Computed values

PW91 run on Ga4N2PAs (space group P3m1), +0.75% uniaxial deformation along [0001] finished: computed bandgap energy = 0.00 eV
GW (G₀W₀@PBE) run on ordered Si0.5Ge0.5 (space group P3m1) finished: computed bandgap energy = 0.85 eV; vs experiment: Si0.5Ge0.5 (alloy, amorphous): optical gap 1.45 eV (film, hydrogenated a-Si,Ge:H, about 50 at.% Ge, glow discharge, Tauc plot)
PBE run on NiSi2 (space group Fm-3m) finished: bulk modulus B_0 = 145 GPa
PBEsol run on FeCoPtNi5 intermetallic (space group P4/mmm) finished: DOS near E_F (about ±0.2 eV) = 1.183 states/eV per atom, near-E_F spin polarization = -69.36 %, maximum local spin moment = 2.827 μB
PBE run on tantalum niobium oxide TaNbO5 (space group P21/m) finished: ΔH_f = -2.77 eV/atom
RPBE run on Ge3Si3N8 (space group R3) (remark: doubtful: it includes the strain energy of another functional's geometry) finished: ΔH_f = -0.30 eV/atom
PET-OMat-S (machine-learned potential) run on MgZn2O3 (space group Cm), +2% biaxial strain in the (001) plane finished: strain energy = 6.007 meV atom⁻¹, average in-plane stress (σ_xx + σ_yy)/2 (tensile > 0) = 3.757 GPa
PET-OMat-S+D3(BJ) (machine-learned potential) run on ordered Sc0.875In0.125N (space group P2/m) finished: lowest zone-centre optic mode frequency (negative when imaginary) = 117.3 cm^-1
PET-OMat-S (machine-learned potential) run on BaPCl (space group I4mm) finished: ΔH_f = -1.01 eV/atom
PBEsol run on Cu3Au3Sn2 intermetallic (space group P-6m2), +1.6% biaxial strain parallel to (10-10) finished: DOS near E_F (about ±0.2 eV) = 0.271 states/eV per atom, strain energy = 0.739 meV atom⁻¹, average in-plane stress (σ_xx + σ_yy)/2 (tensile > 0) = 0.353 GPa
PBE run on Lu3TaO7 (space group Cmmm) (remark: doubtful) finished: orientationally averaged effective hole mass (harmonic average) = 0.733 m0
r2SCAN run on RuPtCu2Al8 intermetallic (space group C2) (remark: doubtful: it includes the strain energy of another functional's geometry) finished: ΔH_f = -0.38 eV/atom
SevenNet-0 (machine-learned potential) run on silver lithium manganese sulfide AgLiMnS2 (space group I-4m2) (remark: not the ground state) finished: lowest zone-centre optic mode frequency (negative when imaginary) = -80.95 cm^-1
LDA run on α-CsCl (space group Pm-3m), pressurized to 0.5 GPa finished: ε_∞ (isotropic average) = 3.212, long-wavelength refractive index n_∞ averaged over polarisation directions = 1.792, optical birefringence (extraordinary minus ordinary) = 0.000; vs experiment: CsCl (Pm-3m) at ambient pressure: electronic permittivity 2.63 (290 K); CsCl (cubic, Pm-3m) at ambient pressure: refractive index 1.712 (single crystal, at 300 nm, 298 K)
PBE run on zirconium oxide ZrO2 (space group P42/nmc), +3% biaxial strain parallel to (110) finished: unit-cell parameter a = 3.655 angstrom, unit-cell parameter c = 5.439 angstrom, calculated density = 5.637 g/cm3, mean nearest-neighbour distance = 2.077 angstrom, shortest Zr nearest-neighbour distance = 2.077 angstrom, longest Zr–neighbour distance in the first coordination sphere = 2.077 angstrom; vs experiment: unstrained ZrO2 (tetragonal, P42/nmc): a = 5.11 Å (face-centred fluorite-type cell), density 6.1 g/cm³
GFN1-xTB (tight binding) run on MoWS2Se2 (space group P3m1) finished: volume = 18.3 Å3/atom
r2SCAN run on Nb2CSi (space group Pmmn), pressurized to 12 GPa finished: DOS near E_F (about ±0.2 eV) = 0.486 states/eV per atom
LDA run on Ti3Mo3Al2C4 (space group P-3m1) finished: DOS near E_F (about ±0.4 eV) = 0.388 states/eV per atom
r2SCAN run on maricite MnNaPO4, -1% biaxial strain parallel to (100) (remark: not the ground state) finished: longest P–neighbour distance in the first coordination sphere = 1.556 angstrom, lattice strain perpendicular to the (100) planes = 1.065 %
HSE06@PBE run on Sn2HfSiO8 (space group Cmm2) finished: computed bandgap energy = 3.83 eV
PBEsol run on scandium gallium aluminum nitride Sc2GaAl3N6 (space group Cm) finished: unit-cell parameter a = 5.556 angstrom, b-axis lattice constant = 9.627 angstrom, unit-cell parameter c = 5.631 angstrom, calculated density = 3.793 g/cm3, mean nearest-neighbour distance = 1.931 angstrom, conventional-cell β = 109.3 degrees
r2SCAN run on scandium niobium oxide ScNbO4 (space group I-4m2) finished: volume = 13.2 Å3/atom
PBEsol run on CoNi2Si6 (space group Immm), +3% uniaxial strain along [100] finished: unit-cell parameter a = 3.892 angstrom, b-axis lattice constant = 5.263 angstrom, unit-cell parameter c = 11.33 angstrom, calculated density = 4.934 g/cm3, mean nearest-neighbour distance = 2.305 angstrom, shortest Co nearest-neighbour distance = 2.292 angstrom
LDA run on barium strontium iridium oxide BaSrIrO4 (space group I4mm), -1.2% biaxial strain parallel to (001) finished: computed bandgap energy = 0.00 eV